With PBEsol, we obtain for V₃CN₂ (#38) an electrical resistivity at 300 K of 23.1 μΩ cm. Calculations on Ta2Ru2NiCo3 (C2/m) with r2SCAN yield an electrical resistivity at 300 K of 19.3 μΩ cm. Calculations on hcp Rh (P63/mmc) (at 4 GPa) with r2SCAN yield an electrical resistivity at 300 K of 8.6 μΩ cm. Experiment gives Rh (Fm-3m) at ambient pressure a resistivity of 4.5 μΩ cm (electrical conductivity). With r2SCAN, we obtain for platinum diantimonide (PtSb₂) (#225) an electrical resistivity at 300 K of 17.1 μΩ cm. Calculations on W₃C₂ (#167) with r2SCAN (remark: doubtful) yield an electrical resistivity at 300 K of 85.0 μΩ cm. With PBEsol, we obtain for InLi₂ (#63) an electrical resistivity at 300 K of 15.1 μΩ cm. Calculations on ordered SrCdSi₀.₅Ge₀.₅ (#99) with r2SCAN (remark: doubtful) yield an electrical resistivity at 300 K of 70.4 μΩ cm. With PBEsol, we obtain for SrAg2Zn (R3m) an electrical resistivity at 300 K of 13.7 μΩ cm. With PBEsol, we obtain for Ni₂ZrSi₂ (#139) (under uniaxial strain of +1.5% in the [001] direction, other dimensions fixed) an electrical resistivity at 300 K of 12.8 μΩ cm. Calculations on NiSi2 (Fm-3m) with PBEsol yield an electrical resistivity at 300 K of 10.9 μΩ cm. In experiments on it, the resistivity is 50 μΩ cm (approximate). With r2SCAN, we obtain for GaNbTiC (#186) an electrical resistivity at 300 K of 22.7 μΩ cm. With PBEsol, we obtain for V₆GeAs (#200) an electrical resistivity at 300 K of 87.7 μΩ cm. Calculations on TaZrC₂ (#99) with r2SCAN yield an electrical resistivity at 300 K of 28.9 μΩ cm. With r2SCAN, we obtain for ordered WNbGe₀.₅Si₃.₅ (#99) an electrical resistivity at 300 K of 17.3 μΩ cm. Calculations on HfNb2TaC4 (Pmmm) with r2SCAN yield an electrical resistivity at 300 K of 28.6 μΩ cm. Calculations on ScYSe₂ (#160) with PBEsol (remark: doubtful) yield an electrical resistivity at 300 K of 44.9 μΩ cm. Calculations on Rh₂AgSi (#123) with r2SCAN yield an electrical resistivity at 300 K of 9.2 μΩ cm. Calculations on ScIrAg6 (Fm-3m) with PBEsol yield an electrical resistivity at 300 K of 46.8 μΩ cm. Calculations on MgAuAgIn (F-43m) (on the lattice of MgIrAgIn) with r2SCAN yield an electrical resistivity at 300 K of 5.3 μΩ cm. Calculations on YCuGa5 (P4/mmm) with r2SCAN yield an electrical resistivity at 300 K of 20.9 μΩ cm. Calculations on MgCa₅ (#123) with r2SCAN yield an electrical resistivity at 300 K of 12.2 μΩ cm. With PBEsol, we obtain for NiMoSi (#74) an electrical resistivity at 300 K of 43.0 μΩ cm. With r2SCAN, we obtain for Sc₄BSe₃ (#65) an electrical resistivity at 300 K of 26.5 μΩ cm. With PBEsol, we obtain for B11 AuTi (#129) an electrical resistivity at 300 K of 15.5 μΩ cm.